DFT results

With r2SCAN+U, we obtain for YMnO$_{2}$(BO$_{3}$) in P2$_{1}$2$_{1}$2$_{1}$ an enthalpy of formation of -2.80 eV atom⁻¹.